Simulation summary

compound & space group & system & theory & remark & result \\
\hline
CdZnO2 & R3m & neutral O vacancy (next to 1 Cd and 3 Zn), 28-atom cell & DFT (r2SCAN) & - & mean outward shift of the defect site's first shell of neighbours -0.013 Å; largest shift of a host atom 0.451 Å \\
ZrSnS2Se2 & Pm & sheet, 1 layer & hybrid DFT (HSE06) & - & theoretical band gap 0.3 eV \\
Ba3Sc2S6 & Fmmm & La substituting for Ba (13-fold site), 1 in 9 & DFT (PBE) & doubtful: it includes the strain energy of another functional's geometry & substitution energy 0.5 eV \\
HfTaNb$_{4}$N$_{6}$ & Pm & neutral missing N atom (next to 5 Nb and 1 Ta), 24-atom cell & r2SCAN+SOC & - & density of states within about 0.4 eV of the Fermi level 0.310 states/eV per atom \\